silver chromium oxide (Ag2Cr4O13) (No. 1) by r2SCAN+U => theoretical density 3.59 g/cm^3, formation energy ΔE_cp relative to the most competing phases 38 meV per atom
VCo5Pt2 intermetallic (No. 59) by r2SCAN meta-GGA => theoretical density 12.50 g/cm^3, formation energy ΔE_cp relative to the most competing phases 28 meV per atom, E_coh per atom 5.16 eV/atom, D(E_F) 0.45 per eV per atom
Li3S2Se4Ta3 (No. 160) by r2SCAN meta-GGA => theoretical density 7.59 g/cm^3, formation energy ΔE_cp relative to the most competing phases 16 meV per atom, E_coh per atom 4.95 eV/atom
TlAuS2 (P4/mbm) by r2SCAN+rVV10 => theoretical density 7.98 g/cm^3, formation energy ΔE_cp relative to the most competing phases 10 meV per atom, E_coh per atom 3.31 eV/atom, D(E_F) 0.04 per eV per atom
Ca2La3Pb3 intermetallic (No. 193) by r2SCAN meta-GGA => theoretical density 6.76 g/cm^3, formation energy ΔE_cp relative to the most competing phases -6 meV per atom, E_coh per atom 3.82 eV/atom, D(E_F) 0.13 per eV per atom
BT8 Si by r2SCAN meta-GGA => theoretical density 2.57 g/cm^3, formation energy ΔE_cp relative to the most competing phases 203 meV per atom, E_coh per atom 4.47 eV/atom [measured: Si (diamond type, Fd-3m): density 2.33 g/cm³; Si (phase not stated): cohesive energy 108 kcal/mol (heat of atomization at 298 K)]
rock-salt CdTe (Fm-3m) by r2SCAN+rVV10 => theoretical density 7.22 g/cm^3, formation energy ΔE_cp relative to the most competing phases 119 meV per atom, E_coh per atom 2.31 eV/atom, D(E_F) 0.42 per eV per atom [measured: CdTe (F-43m): density 5.85 g/cm³ (polycrystal, hot-pressed), cohesive energy 96 kcal/mol, or 2.08 eV per atom (four-coordinate structure)]
CsCu3Se2 (C2/m) by r2SCAN meta-GGA => theoretical density 6.15 g/cm^3, formation energy ΔE_cp relative to the most competing phases 29 meV per atom, E_coh per atom 3.42 eV/atom
iron vanadium oxide (FeVO3) (No. 62) by r2SCAN meta-GGA => theoretical density 4.75 g/cm^3, formation energy ΔE_cp relative to the most competing phases 40 meV per atom, E_coh per atom 5.72 eV/atom
BrCl2Cu3 (No. 156) by r2SCAN+rVV10 => theoretical density 4.74 g/cm^3, formation energy ΔE_cp relative to the most competing phases 24 meV per atom, E_coh per atom 3.23 eV/atom
cerium tungsten boride (CeW2B6) (No. 71) by DFT (PBE) => theoretical density 10.03 g/cm^3, formation energy ΔE_cp relative to the most competing phases 6 meV per atom, E_coh per atom 7.02 eV/atom, D(E_F) 0.25 per eV per atom
SrFe2Ni3 intermetallic (No. 191) by r2SCAN meta-GGA => theoretical density 6.94 g/cm^3, formation energy ΔE_cp relative to the most competing phases 108 meV per atom, E_coh per atom 4.16 eV/atom, D(E_F) 0.35 per eV per atom
lithium silver palladium iodide (LiAgPdI6) (No. 146) by r2SCAN+rVV10 => theoretical density 5.75 g/cm^3, formation energy ΔE_cp relative to the most competing phases 9 meV per atom, E_coh per atom 2.44 eV/atom
potassium cobalt hydride (KCoH3) (No. 194) by r2SCAN meta-GGA => theoretical density 2.72 g/cm^3, formation energy ΔE_cp relative to the most competing phases 0 meV per atom, E_coh per atom 2.75 eV/atom, D(E_F) 0.06 per eV per atom
Li3Fe2P3O8 (Pm) by r2SCAN+U => theoretical density 2.97 g/cm^3, formation energy ΔE_cp relative to the most competing phases 356 meV per atom
Mg2Pb (Fm-3m) by r2SCAN meta-GGA => theoretical density 5.34 g/cm^3, E_coh per atom 2.25 eV/atom [measured: density 5.1 g/cm³ (antifluorite)]